Computed values

Formula, System, Theory, Remark, Result
a free-standing (010) film of 6 cation layers cut from polar orthorhombic (Pca21) Hf0.5Zr0.5O2, "polar axis c, Hf and Zr in alternate planes, at -3% biaxial strain, bare", one-shot HSE06 on r²SCAN+rVV10 orbitals and geometries, not checked against measurements, "surface energy γ (mean of both faces, relative to the equally strained crystal) 1.82 J/m²; E_rel (ref. bulk m-phase, P21/c, at zero strain) 621.5 meV per cation; bulk energy difference ΔE (equally strained parent crystal minus unstrained monoclinic P21/c) 148.8 meV per cation"
vacuum-separated ZrO2 (010) slab containing 2 cation planes and constructed from the non-centrosymmetric orthorhombic structure (space group Pca2_1), "polar axis ∥ c, double-sided H2O adsorption at 2 per 27 Å² per face", r²SCAN on r²SCAN+rVV10 geometries, the same calculation in r2SCAN+rVV10 missed its lab check, "surface energy γ (mean of both faces, relative to the crystal and free H2O at 0 K) -0.13 J/m²"
vacuum-separated HfO2 (111) slab containing 5 cation planes and constructed from the non-centrosymmetric orthorhombic structure (space group Pca2_1), "[001] polar axis, 1×2 in-plane supercell, 1 extra O²⁻ on the positive surface and 1 missing from the negative surface per 90 Å²", one-shot HSE06 on r²SCAN+rVV10 orbitals and geometries, not checked against measurements, "surface energy γ (mean of both faces) 1.31 J/m²; energy with respect to the bulk monoclinic (P21/c) phase 439.9 meV per cation; E_rel of the parent crystal (reference: bulk monoclinic P21/c) 71.9 meV per cation; energy change relative to the bare film per pair of surface charges added (negative = favorable) -0.493 eV; change in ionization potential relative to the bare film (from the bulk VBM, averaged over both surfaces) -0.08 eV"
isolated slab of 4 cation layers cleaved from bulk rutile TiO2 (P42/mnm) along the (110) plane, "2×1 periodicity, 2 × (oxygen exchanged for NH) on each of the two faces per 38 Å² cell", r²SCAN+rVV10, not checked against measurements, "surface energy γ (mean of both faces, relative to the crystal and free NH3 and H2O at 0 K) 1.70 J/m²; energy of reaction of the bare film with NH3 to release H2O, per O replaced by NH (exothermic if negative) 1.033 eV"